* amorphous Si3N4 with 4.3 NH2 and 4.3 NH per nm², etch step (*N)Si(OH)3 + H2O(g) + H2O(g) → *NH + H2O(g) + Si(OH)4(g) (H2O breaking the last Si-N back bond, with a second H2O as the proton's relay; once the site has reacted with 2 H2O), at the Si that starts bonded to O at 1.62, O at 1.64, O at 1.64 and N at 1.75 Å, whose 1.75 Å bond breaks, 1.16 nm² cell: transition-state theory on HSE06-D3(BJ)//r2SCAN+rVV10 (remark: r2SCAN+rVV10 missed its lab check on barriers; a higher saddle may lie on the way; a lower path may exist; its edge-sharing tetrahedra may be unusually reactive; one patch of a glass that a learned potential made; one site of one small amorphous model; the surface is metastable, as it has a lower form) log10 of the rate constant in s⁻¹ for reaction from the adsorbed state at 25 °C -28.5, log10 of the rate constant in s⁻¹ for reaction from the adsorbed state at 250 °C -11.6, log10 of the rate constant in s⁻¹ for reaction from the adsorbed state at 600 °C -2.7
* hydroxylated α-cristobalite SiO2(101) with 4.9 single silanols per nm², reaction O-WCl4* + BEt3 → O-WEtCl3* + BEt2Cl (ligand swap with a co-reactant; following O-H* + WCl5 → O-WCl4* + HCl; the grafted W is bonded to one O and one OH of the surface), periodic surface cell, 1.63 nm²: transition-state theory on HSE06-D3(BJ)//r2SCAN+rVV10 (remark: not checked against measurements; the reference surface relaxed to a lower form) log10 of the rate constant in s⁻¹ from the adsorbed state at 100 °C -1.4, log10 of the rate constant in s⁻¹ from the adsorbed state at 200 °C 1.5, log10 of the rate constant in s⁻¹ from the adsorbed state at 300 °C 3.4, log10 of the rate constant in s⁻¹ from the adsorbed state at 400 °C 4.7
* (001)-(2×1) surface of Si with a Ge surface layer one atom thick, clean away from the reaction site, reaction GeH3* → GeH2* + H* (decomposition of an adsorbed fragment; the group's H moves to a surface Ge atom that is three or more bonds from its site, and its Ge atom bonds to a surface Ge atom that is two bonds from its site) at the two atoms of one dimer (Ge-GeH3 and Ge-H), periodic surface cell, 2.36 nm²: transition-state theory on r2SCAN+rVV10 (remark: this method missed its lab check on barriers; a state with two lone dangling bonds may have a lower, spin-polarized form) log k (base 10, s⁻¹), 400 °C 5.1, log k (base 10, s⁻¹), 600 °C 6.7, log k (base 10, s⁻¹), 800 °C 7.7, log k (base 10, s⁻¹), 1000 °C 8.4
* fluorine-passivated Si(100)-2×1 surface with one fluorine atom on each dimer atom, etch step (*Si)2(*SiF)SiF → the surface without it + SiF2(g) (SiF2 leaving, with its neighbour's F; doped with As; As in place of a subsurface Si, two bonds from the site), supercell cross-section 1.18 nm²: transition-state theory on r2SCAN+rVV10 (remark: this method missed its lab check on barriers; a state is metallic, and so sensitive to the k-mesh; for the first to leave a perfect terrace; for very heavy doping, and the dopant's effect is uncertain by about 0.1 eV; the products lie above the transition state; the saddle may be that of another motion) log10 of the first-order rate constant (s⁻¹) for crossing the reaction barrier at 25 °C -49.5, log10 of the first-order rate constant (s⁻¹) for crossing the reaction barrier at 250 °C -21.3, log10 of the first-order rate constant (s⁻¹) for crossing the reaction barrier at 600 °C -6.2
* Rh(111) with 1.0 F per nm² on its terrace, etch step *RhF3 + *F → RhF4(g) (the Rh is an adatom, and takes F from the terrace), 0.99 nm² cell: transition-state theory on RPBE//r2SCAN+rVV10 (remark: not checked against measurements; a higher saddle may lie on the way; its electronic state is in doubt; r2SCAN+rVV10's magnetism here may be an artefact; the initial surface has a lower form; the products lie above the transition state) base-10 logarithm of the rate constant over the barrier, in s⁻¹, at 25 °C 8.3, base-10 logarithm of the rate constant over the barrier, in s⁻¹, at 250 °C 10.4, base-10 logarithm of the rate constant over the barrier, in s⁻¹, at 600 °C 11.5
* clean In-adatom InN(0001)-(2×2) surface, reaction Si2H6(g) → SiH3* + SiH3* (dissociative adsorption; SiH3 goes to the In adatom and SiH3 to the In rest atom) at an adatom and the nearest rest atom (bare In and bare In), periodic surface cell, 1.30 nm²: transition-state theory on HSE06-D3(BJ)//r2SCAN+rVV10 (remark: r2SCAN+rVV10 missed its lab check on barriers; a lower path may exist; its electronic state is in doubt; the surface has already gained unpaired spins) log10 of the rate constant in s⁻¹ from the adsorbed state at 400 °C 4.8, log10 of the rate constant in s⁻¹ from the adsorbed state at 550 °C 6.2, log10 of the rate constant in s⁻¹ from the adsorbed state at 700 °C 7.2
* otherwise clean GaP(110), reaction CH3* → CH2* + H* (decomposition of an adsorbed fragment; the group's H moves to a surface P atom that is three or more bonds from its site, and its C atom bonds to a surface Ga atom that is two bonds from its site) at two bonded surface atoms (Ga-CH3 and P-H), slab area 1.25 nm² per cell: transition-state theory on r2SCAN+rVV10 (remark: this method missed its lab check on barriers) log10 of the first-order rate constant for barrier crossing in 1/s at 400 °C -9.2, log10 of the first-order rate constant for barrier crossing in 1/s at 550 °C -5.3, log10 of the first-order rate constant for barrier crossing in 1/s at 700 °C -2.6
* Cl-terminated Ge(001)-(2×1) except at the reaction site, reaction CH3* + H* → CH4(g) (recombinative desorption) at the two atoms of one dimer (Ge-CH3 and Sn-H), periodic surface cell, 2.56 nm²: transition-state theory on r2SCAN+rVV10 (remark: this method missed its lab check on barriers; the surface rearranged as it relaxed) log k (base 10, s⁻¹), 300 °C -3.3, log k (base 10, s⁻¹), 400 °C -0.9, log k (base 10, s⁻¹), 500 °C 1.0
* hydroxylated α-Al2O3(0001), with 5.1 terminal OH and 5.1 bridging OH per nm², reaction O-H* + GaMe3 → O-GaMe2* + CH4 (first ligand exchange), slab area 1.37 nm² per cell: transition-state theory on HSE06-D3(BJ)//r2SCAN+rVV10 (remark: r2SCAN+rVV10 missed its lab check on barriers) log10 of the rate constant (s⁻¹) for reaction from the adsorbed state at 300 °C 6.1, log10 of the rate constant (s⁻¹) for reaction from the adsorbed state at 400 °C 7.0
* uncovered (10-10) face of ZnO in the wurtzite structure, reaction Si2Cl6 → SiCl3* + SiCl3* (dissociative adsorption; SiCl3 = trichlorosilyl), periodic surface cell, 1.34 nm²: transition-state theory on RPBE//r2SCAN+rVV10 (remark: r2SCAN+rVV10 missed its lab check on barriers) log10 of the rate constant in s⁻¹ from the adsorbed state at 100 °C 8.5
* adatom-reconstructed clean Ge(111)-2×2, reaction Sb(CH3)3(g) → Sb(CH3)2* + CH3* (dissociative adsorption; Sb(CH3)2 goes to the Ge adatom and CH3 to the Ge rest atom) at an adatom and the nearest rest atom (bare Ge and bare Ge), periodic surface cell, 1.66 nm²: transition-state theory on rev-vdW-DF2//r2SCAN+rVV10 (remark: r2SCAN+rVV10 missed its lab check on barriers; a higher saddle may lie on the way; a spin crossing wasn't calculated; its electronic state is in doubt) log10 of the rate constant in s⁻¹ from the adsorbed state at 300 °C 2.1, log10 of the rate constant in s⁻¹ from the adsorbed state at 400 °C 3.7, log10 of the rate constant in s⁻¹ from the adsorbed state at 500 °C 4.9
* bixbyite In2O3(111) with a bridging hydroxyl coverage of 3.4 OH/nm², reaction O-H* + AlCl3 → O-AlCl2* + HCl (first ligand exchange), periodic surface cell, 1.78 nm²: transition-state theory on RPBE//r2SCAN+rVV10 (remark: r2SCAN+rVV10 missed its lab check on barriers; the saddle may be that of another motion) log10 of the rate constant in s⁻¹ from the adsorbed state at 100 °C -1.6, log10 of the rate constant in s⁻¹ from the adsorbed state at 200 °C 1.5, log10 of the rate constant in s⁻¹ from the adsorbed state at 300 °C 3.5, log10 of the rate constant in s⁻¹ from the adsorbed state at 400 °C 5.0
* Ta(110) with 7.3×10¹⁴ F/cm² on its terrace, etch step *TaF3 + *F → TaF4(g) (the Ta is an adatom, and takes F from the terrace), 1.23 nm^2 surface supercell: transition-state theory on RPBE//r2SCAN+rVV10 (remark: not checked against measurements; the products lie above the transition state) log k (k in s⁻¹) for barrier crossing from the initial state at 25 °C 10.5, log k (k in s⁻¹) for barrier crossing from the initial state at 250 °C 11.3, log k (k in s⁻¹) for barrier crossing from the initial state at 600 °C 11.7